DFT results

1. Bi₆ZnO₇(PO₄)₂ (space group C2, no. 5), Oᵢ: r²SCAN with HSE06 band edges number of unpaired electrons in the +3 charge state 1, number of unpaired electrons in the +2 charge state 0.00, number of unpaired electrons in the +1 charge state 1, number of unpaired electrons in the 0 charge state 0.00, number of unpaired electrons in the -2 charge state 0.00